ωB97M-V/SMD//B3LYP-D4 with no outer waters and a literature proton hydration energy run on formation of the [Sn(C₆H₅O₇)(H₂O)]⁻ anion by H⁺ release from aqueous [Sn(C₆H₆O₇)(H₂O)], ligand, in any protonation state: citrate (remark: this method missed its lab check; the method's mean absolute error on like measurements is 4.1 log units) finished: ionisation constant pKa at 25 °C = -0.4, standard molar Gibbs energy of reaction at 25 °C = -2.3 kJ mol⁻¹
r2SCAN+rVV10 run on single Ta atom on unsupported monolayer hexagonal BN with one B vacancy at 2% equibiaxial tensile strain (remark: not checked against measurements; assumes that the spin changes freely; leaving the opening costs more) finished: penetration barrier through the sheet from the landing site = 0.68 eV
r2SCAN molecular dynamics run on initially clean amorphous InGaZnO₄ in which O is replaced by 2 F, 0.9 per square nanometre, recoil ejection of InF from the surface, kick along the outward normal to the group InF as a whole with ligands that it shared with its neighbours, which has 3 In-O and 1 F-Ga bonds to the surface and whose In lies 1.10 Å below the highest atom, 1.16 nm² cell at 0 K, one trajectory after a recoil of 13.1 eV (remark: a learned potential made the glass) finished: local moment μ(InF) (within atomic spheres, t = 13.51 fs) = 0.00 μ_B, local moment μ(InF) (within atomic spheres, t = 24.61 fs) = 0.00 μ_B, local moment μ(InF) (within atomic spheres, t = 39.52 fs) = 0.00 μ_B, local moment μ(InF) (within atomic spheres, t = 55.83 fs) = 0.30 μ_B, local moment μ(InF) (within atomic spheres, t = 78.43 fs) = 0.48 μ_B, local moment μ(InF) (within atomic spheres, t = 102.43 fs) = 0.44 μ_B
LAK ΔSCF on r2SCAN geometries run on amorphous In-Zn oxide (In:Zn = 5:1), In atom (neighbours O at 2.08, 2.23, 2.24, 2.28 and 2.38 Å; H at 1.76 Å; nearest metal In at 3.06 Å; 1.76 Å from the defect) at interstitial H (charge -1; as H on metal; nearest metals In at 1.8 Å, In at 1.9 Å, In at 2.1 Å, Zn at 3.1 Å and In at 3.4 Å) (remark: not checked against measurements; a learned potential made the glass; the structure isn't a minimum in HSE06; usually not the lowest form at this charge; without the cell's charged background, about 0.2 eV higher per unit of positive charge) finished: core-electron binding energy shift ΔCEBE of In 3d from the In mean in the defect-free film = 0.20 eV